Within DFT-r2SCAN, orthorhombic CSi₅ (C222, #21) ((010) plane strained biaxially by +1.5%) (remark: doubtful: the gap is so narrow that the bands may be crossed or inverted) is found to have a calculated lowest direct band-gap energy E_dir of 0.138 eV.
monoclinic intermetallic ZrTi₂V₆ (C2/m, #12) was studied in PET-OMat-S (machine-learned potential), where its average volume per atom equals 15 Å³/atom.